Formula  Space group  Case  Method  Remark  Result  lab value
(0001) O3Sc2 surface  #167  thickness t = 4.7 Å  DFT-PBE  -  ionisation energy 3.75 eV  -
chalcopyrite CuInS2  I-42d  (110) surface, 3.9 Å film  DFT-PBEsol  -  electron affinity (EA) 4.02 eV  CuInS2 (chalcopyrite, I-42d): electron affinity = 4.04 eV
MnRuP2  P21/m  (001) surface, 18.0 Å film  PET-OMat-S (machine-learned potential)  -  E_surf 1.90 J/m2  -
monoclinic HfO2  -  neutral Hf interstitial, supercell of 24 atoms  DFT-PBE  -  calculated width of the largest electronic gap close to EF 2.293 eV; calculated energy separation between the highest filled and lowest empty states 0.330 eV  undoped HfO2 (monoclinic, P21/c): band gap = 5.7 eV
SiSn  #119  -  DFT-PBEsol  -  N(E) within ~0.4 eV of EF 0.149 states/eV per atom  -
(11-20) CHfNTa surface  #160  thickness t = 4.7 Å  DFT-PBEsol  -  N(E) within ~0.2 eV of EF 0.514 states/eV per atom  -
zinc-blende SiGe  F-43m  -  optB88-vdW  -  bulk modulus K 73 GPa  -
(100) GeO4Si surface  #65  thickness t = 9.2 Å  revPBE  doubtful: it includes the strain energy of another functional's geometry  E_surf 1.06 J/m2  -